First-principles data

Task: estimate the LAK on r2SCAN geometries result for an O atom (bonded to 1 Ga and 2 Zn; 2.69 Å from the defect) at interstitial H (charge +1; as a hydroxyl; nearest metals Zn at 2.5 Å, Ga at 2.7 Å, In at 2.8 Å, Zn at 2.9 Å and Zn at 3.0 Å) in a-InGaZnO4 at a low density of 5.53 g/cm³ (remark: such values missed their lab check; a learned potential made the glass).
Answer: ¹⁷O quadrupolar coupling constant C_Q 4.77 MHz